Computed values

orthorhombic perovskite barium titanate
functional: DFT (r2SCAN)
refractive index for polarisation parallel to the a-axis: 2.364
refractive index for polarisation parallel to the b-axis: 2.315
refractive index nc (E ∥ c): 2.220
observed: refractive index 2.395 (orthorhombic, at 589 nm, least principal value)

orthorhombic gadolinium molybdate
functional: DFT (r2SCAN)
1D u_rms(Gd) at 0 K: 0.033 angstrom
1D u_rms(Mo) at 0 K: 0.036 angstrom
1D u_rms(O) at 0 K: 0.068 angstrom